DFT results

With DFT (r2SCAN), we obtain for orthorhombic Ga1 Si3 Sr2 [Fmmm, orthorhombic] a real part of the dielectric function at 633 nm of 0.29 and an ε″(633 nm) of 4.2. Calculations on tetragonal Bi1 Te1 Y1 [I4/mmm, tetragonal] with r²SCAN+rVV10 yield a real part of the dielectric function at 633 nm of 6.9 and an ε″(633 nm) of 6.1. With DFT (r2SCAN), we obtain for monoclinic C1 Nb1 Ti3 [C2/m, monoclinic] a real part of the dielectric function at 633 nm of 0.11 and an ε″(633 nm) of 22. Calculations on monoclinic Ir1 Ru5 V4 [C2/m, monoclinic] with DFT (r2SCAN) yield a real part of the dielectric function at 633 nm of 8.4 and an ε″(633 nm) of 53. With DFT (r2SCAN), we obtain for cubic Ce1 Li1 Ni4 [F-43m, cubic] a real part of the dielectric function at 633 nm of -5.9 and an ε″(633 nm) of 25. Calculations on rhombohedral Ba7 Br2 O15 Ru4 [R-3m, rhombohedral] with DFT (r2SCAN) yield a real part of the dielectric function at 633 nm of 4.1 and an ε″(633 nm) of 0.42. With DFT (r2SCAN), we obtain for Ta2IrB2 [Immm] a real part of the dielectric function at 633 nm of 0.12 and an ε″(633 nm) of 24. Calculations on cubic Lu1 Po1 Rh1 [F-43m, cubic] with DFT (r2SCAN) yield a real part of the dielectric function at 633 nm of 13 and an ε″(633 nm) of 11. With DFT (r2SCAN), we obtain for tetragonal Ir1 Ru1 Sc4 [P4/mmm, tetragonal] a real part of the dielectric function at 633 nm of -1.6 and an ε″(633 nm) of 15. Calculations on hexagonal Au2 Ni1 Zr6 [P-62m, hexagonal] with DFT (r2SCAN) yield a real part of the dielectric function at 633 nm of -0.63 and an ε″(633 nm) of 21. Calculations on hexagonal Rh3 Ta4 [P6/mmm, hexagonal] with DFT (r2SCAN) yield a real part of the dielectric function at 633 nm of -0.76 and an ε″(633 nm) of 36. With DFT (r2SCAN), we obtain for orthorhombic Ga2 Mg1 Pt1 [Cmcm, orthorhombic] a real part of the dielectric function at 633 nm of -8.7 and an ε″(633 nm) of 14. With DFT (r2SCAN), we obtain for tetragonal Ir1 Ni4 Ti5 [P4/mmm, tetragonal] a real part of the dielectric function at 633 nm of 4.4 and an ε″(633 nm) of 11. Calculations on hexagonal Mo1 N2 V1 [P63/mmc, hexagonal] with DFT (r2SCAN) yield a real part of the dielectric function at 633 nm of 1.5 and an ε″(633 nm) of 16. Calculations on LaPtP [P63/mmc] with DFT (r2SCAN) yield a real part of the dielectric function at 633 nm of 5.3 and an ε″(633 nm) of 9.6. With DFT (r2SCAN), we obtain for tetragonal In8 Mg5 Sn1 [I-4, tetragonal] a real part of the dielectric function at 633 nm of -29 and an ε″(633 nm) of 26.